When LuBiAl2O6 (#123) (in the unit cell of LaBiAl2O6) is calculated with HSE06 hybrid DFT, the calculated band gap is 3.63 eV.
We ran DFT (PBEsol) on YAl3O6 (#146) and found that its calculated band gap is 5.00 eV.
We ran GW (G0W0 from PBEsol) on monoclinic hafnium(IV) oxide (#14) and found that its calculated band gap is 5.77 eV. Experimentally, it has a band gap of 5.8 eV (monoclinic).
We ran SCAN on ordered Mg0.75Hg0.25S (#156) (in the unit cell of Cd3HgS4) and found that its calculated band gap is 1.43 eV.
We ran BLYP on tetragonal barium metatitanate (ε_biax = +1% in the (110) plane) (remark: doubtful: it relaxed to a cell whose proportions differ from the given one's by over 8%) and found that its calculated band gap is 1.74 eV. In the lab, BaTiO3 (P4mm) shows a band gap of 3.3 eV (n-type).
We ran optB88-vdW on thiospinel zinc thiochromite (ε_biax = -2.4% in the (001) plane) and found that its calculated band gap is 0.00 eV.
We ran GW (G0W0 from PBE) on Li3NbS4 (#215) (ε_biax = +1.5% in the (001) plane) and found that its calculated band gap is 5.09 eV.
When CuAsPCl (#156) is calculated with GW (G0W0 from PBE) (remark: doubtful: the step to a band edge, which was taken from another method's bands, may not hold here), the calculated band gap is 0.43 eV.